Simulation summary

Formula & Space group & Theory & Result \\
\hline
tetragonal RbKCa2Sb2 & P4mm, tetragonal & r2SCAN+rVV10 & root-mean-square displacement of Rb along one axis at 0 K 0.060 angstrom; root-mean-square displacement of K along one axis at 0 K 0.079 angstrom; root-mean-square displacement of Ca along one axis at 0 K 0.055 angstrom; root-mean-square displacement of Sb along one axis at 0 K 0.044 angstrom \\
AlCrS3 & Cmc21 & r2SCAN+rVV10 & root-mean-square displacement of Al along one axis at 0 K 0.052 angstrom; root-mean-square displacement of Cr along one axis at 0 K 0.042 angstrom; root-mean-square displacement of S along one axis at 0 K 0.050 angstrom \\
monoclinic KHo(CO3)2 & C2/c, monoclinic & r²SCAN & root-mean-square displacement of K along one axis at 0 K 0.062 angstrom; root-mean-square displacement of Ho along one axis at 0 K 0.032 angstrom; root-mean-square displacement of C along one axis at 0 K 0.053 angstrom; root-mean-square displacement of O along one axis at 0 K 0.067 angstrom \\
trigonal SrAlSiH & P3m1, trigonal & r²SCAN & root-mean-square displacement of Sr along one axis at 0 K 0.044 angstrom; root-mean-square displacement of Al along one axis at 0 K 0.052 angstrom; root-mean-square displacement of Si along one axis at 0 K 0.053 angstrom; root-mean-square displacement of H along one axis at 0 K 0.135 angstrom \\
orthorhombic Sc4As3Te & Cmmm, orthorhombic & r²SCAN & root-mean-square displacement of Sc along one axis at 0 K 0.047 angstrom; root-mean-square displacement of As along one axis at 0 K 0.039 angstrom; root-mean-square displacement of Te along one axis at 0 K 0.035 angstrom \\
trigonal Sm2O2(CN2) & P-3m1, trigonal & r²SCAN & root-mean-square displacement of Sm along one axis at 0 K 0.031 angstrom; root-mean-square displacement of C along one axis at 0 K 0.058 angstrom; root-mean-square displacement of O along one axis at 0 K 0.053 angstrom; root-mean-square displacement of N along one axis at 0 K 0.065 angstrom \\
Na3RhH6 & Pnma & r²SCAN & root-mean-square displacement of Na along one axis at 0 K 0.074 angstrom; root-mean-square displacement of Rh along one axis at 0 K 0.041 angstrom; root-mean-square displacement of H along one axis at 0 K 0.152 angstrom \\
Ba8SrSb6 & R-3 & r2SCAN+rVV10 & root-mean-square displacement of Ba along one axis at 0 K 0.045 angstrom; root-mean-square displacement of Sr along one axis at 0 K 0.054 angstrom; root-mean-square displacement of Sb along one axis at 0 K 0.043 angstrom \\